O5Sn2Zn in Cmcm, no. 63, (001) facet, 10.4 Å film
functional: PBE+D3
electron affinity: 5.9 eV

γ-indium(II) selenide in R3m, no. 160, sheet, 3 layers
functional: r²SCAN+D3(BJ)
ionization energy: 5.8 eV